- Cd3MgS4 in Cm: DFT-PBEsol m<sub>e</sub>* 0.15 m_0
- MgCa<sub>3</sub>Ge<sub>8</sub>O<sub>20</sub> in #6: DFT-PBEsol m<sub>e</sub>* 0.31 m_0